First-principles data

With HSE06, with a core hole, we obtain for BiInO2 (#194) a range of the O 1s binding energies over the sites in HSE06 of 0.00 eV.
Calculations on pyrochlore O7Sm2Sn2 with HSE06, with a core hole yield a range of the O 1s binding energies over the sites in HSE06 of 0.09 eV.